DFT results

| compound | symmetry | case | functional | remark | result |
|---|---|---|---|---|---|
| Hf adatom on single-layer 1T-SnS2 | - | - | transition-state theory on PBEsol | the same calculation in r2SCAN+rVV10 missed its lab check on barriers; the prefactor is assumed, and may be tenfold off | rate per path of hopping in the easiest direction (25 °C) 0.15 s⁻¹; rate per path of hopping in the easiest direction (100 °C) 100 s⁻¹; rate per path of hopping in the easiest direction (250 °C) 190000 s⁻¹; rate per path of hopping in the easiest direction (400 °C) 1.3e+07 s⁻¹ |
| beta-trisilicon tetranitride | P63/m, no. 176 | Bi_Si center, charge 0, spin 1/2, about Cs symmetry, nucleus: Si with 4 N at 1.71 to 1.73 Å, 4.22 Å from the atom with the most spin, mean of 2 alike | DD-PBE0 on HSE06 geometries | this charge is never the stable one | net spin on the atom (in its Voronoi cell) 0.002 electrons |
| wurtzite AlN | P63mc | Na on Al's site, charge +2, spin 1, about C3v symmetry, nucleus: Al with 4 N at 1.89 Å, 6.08 Å from the atom with the most spin | HSE06 | the ground state is unsure; may be spin-contaminated; the isotropic part lacks core polarization | isotropic ²⁷Al hyperfine coupling a -4.90 MHz; axial ²⁷Al hyperfine coupling b (A∥ = a + 2b) -0.13 MHz |
| cubic indium monoarsenide (InAs) | F-43m, no. 216 | sheared along [100] on (001), cell otherwise free to relax | r²SCAN | - | lowest phonon frequency (over a small supercell's wavevectors without the translations, negative if imaginary, at 28% shear strain) 0.76 THz |
| CH3CHCH* dissociation to CH3CCH* + H* on the RuAl(110) surface exposing both Al and Ru | - | - | harmonic transition-state theory on rev-vdW-DF2 | this method missed its lab check on barriers; the saddle is mainly another motion than the bond's breaking | log10 of the forward rate constant in s⁻¹ (200 °C) 8.4; log10 of the forward rate constant in s⁻¹ (300 °C) 9.1; log10 of the forward rate constant in s⁻¹ (400 °C) 9.6; log10 of the backward rate constant in s⁻¹ (300 °C, per site at unit coverages) 1.6 |
| reaction Mo(PhMe)2* → Mo(cyclo[C(CH2)CHCHCHCHCH])(PhMe)* + H* on Mo(110) precovered with 9.1 CO per nm² | - | periodic surface cell of 1.75 square nanometres | rev-vdW-DF2 | this method missed its lab check on clean surfaces' barriers; any barrier to entering the layer is left out | energy of the transition state relative to the gas-phase reactant -1.68 eV |
| cubic gallium monoarsenide (GaAs) | F-43m, no. 216 | Bi on As's site at the Ga core of the 30° Shockley partial, Burgers vector 1/6⟨112⟩, line along ⟨110⟩, glide plane (111), core structure: glide set, with its core atoms paired along the line, one defect per 16.0 Å of line | HSE06 on r²SCAN geometries | not checked against measurements | most stable charge state (at the core, Fermi level at mid-gap) 0.00 e; most stable charge state (in the bulk, Fermi level at mid-gap) 0.00 e |
| Ge(100)-(2×1):H,OH with one of each on every dimer and all OH along the same edge of the row | - | Si atom (in Cl3Si; bonded to 3 Cl, and to O of the surface) of the adsorbed product of the step O-H* + SiCl4 → O-SiCl3* + HCl, surface concentration Γ = 0.78 nm⁻² | PBEsol ΔSCF on r²SCAN+rVV10 geometries | not checked against measurements; the product may have lower forms | core-level Si 2p3/2 binding-energy shift (relative to Si bonded to 4 Cl in gaseous SiCl4) -2.12 eV |
| Ni2Al3 | P-3m1 | randomly placed interstitial O atoms, 6.0 per 100 lattice sites, begun near sites of Ni, with those atoms pushed between the sites instead | PBEsol | not fully relaxed | density of states at the Fermi level 0.31 states/(eV atom) |
| BCl3/hydroxylated MgO(111) with 13.1 bridging OH nm⁻² | - | associative (non-dissociative) adsorption at 1.09 nm⁻² | HSE06-D3//r²SCAN+rVV10 | not checked against measurements; a bond of the surface opens | adsorption energy (negative if bound) -2.16 eV |
| hexagonal lanthanum sesquioxide | - | Zr_La-O_i complex, charge 0, spin 1/2, about Cs symmetry, nucleus: La with 7 O at 2.37 to 2.71 Å, 2.55 Å from the atom with the most spin, mean of 2 alike | r²SCAN on HSE06 geometries | this charge is never the stable one | net spin on the atom (in its Voronoi cell) -0.002 electrons |
| gas-phase dissociative electron attachment e⁻ + In(OH)(Me-amd)2 → In(Me-amd)2⁻ + OH | - | Me-amd: N,N'-dimethylacetamidinato | r²SCAN-D4//ωB97X-D3(BJ) | not checked against measurements | thermochemical threshold energy at 0 K 2.43 eV |
| cubic Mg3CdTe4 | P-43m, no. 215 | Sb_Te center, alloy with an ordered atomic arrangement | r²SCAN+rVV10 with HSE06 band edges | this method missed its lab check on levels | zero phonon line (electron capture at charge 0) 1.76 eV; relaxation energy (electron capture at charge 0) 0.37 eV; mean phonon energy (electron capture at charge 0) 24 meV; lower bound on the Huang Rhys factor (electron capture at charge 0) 15.8; classical barrier to nonradiative capture (electron capture at charge 0) 1.29 eV; emission width at 300 K (electron capture at charge 0) 0.34 eV |
| indium gallium oxide (amorphous, 2 In per 1 Ga) | - | O atom (bonded to 2 In and 2 Ga; to 1 In and 2 Ga without the defect; 2.85 Å from the defect) at an O vacancy (charge +2; the missing O was bonded to 4 In; nearest metals In at 2.1 Å, In at 2.2 Å, In at 2.4 Å, In at 2.7 Å and In at 3.2 Å) | LAK on r²SCAN geometries | such values missed their lab check; a learned potential made the glass; the sign means little, as η is near 1 | quadrupole coupling C_Q of ¹⁷O -2.77 MHz |
| 1L Ga2S2Se (α-In2Se3 prototype, bottom→top S-Ga-Se-Ga-S) | - | fixed-lattice homogeneous switching | r²SCAN | not checked against measurements | switching barrier 58.90 meV per 5-atom cell |
| CO adsorbed on Si(100)-(2×1), with one Br on each dimer atom | - | coverage 0.85 per nm², intact | r²SCAN+rVV10 | - | shortest nonbonded distance from adsorbate C to surface Br 3.55 Å; largest change in C-O bond length on adsorption 0.000 Å |